Sr3Ga2TiO8 in Pm, no. 6 was studied in r2SCAN, where its calculated band gap equals 3.26 eV.

Within r2SCAN, MgSb2O4 in P2_1/c, no. 14 is found to have an electron effective mass for density of states calculations of 1.30 m₀, an electron effective mass in the lightest direction of 0.42 m₀, an effective electron mass mn* in the direction of largest mass of 2.50 m₀, a vertical energy gap from the conduction band edge to the next band up of 0.82 eV, a valence-band DOS effective mass of 2.66 m₀ and a mh* along the lightest direction of 1.15 m₀.